[rev-vdW-DF2] CH3CHOH adsorbed on Ru(0001) precovered with 0.6 cymene per nm², 1.59 nm² cell, cymene: p-cymene (remark: this method missed its lab check on clean surfaces): formation energy referenced to gas-phase CH₄, H₂O and H₂ = 1.34 eV
[HSE06] O vacancy near the interfaces of HfO₂ over SiO₂ on Si(110), in SiO₂ (amorphous), 0.2 Å away from its boundary with the upper (110) side of the Si slab, interface no. 1, site with 2-fold silicon coordination (remark: one site in one model; one charge is only metastable; not converged with the cell's size; this method missed its lab check): (0/-2) charge transition level above the Si VBM = 2.20 eV, depth of the (0/-2) transition level below the Si conduction band edge = -1.07 eV, trap energy ET − EV for the 0/-2 transition, with respect to the a-SiO₂ valence band = 5.74 eV, Ec − E(0/-2), amorphous SiO₂ = 1.73 eV, trap energy ET − EV for the 0/-2 transition, with respect to the a-HfO₂ valence band = 5.05 eV, Ec − E(0/-2), amorphous HfO₂ = 0.50 eV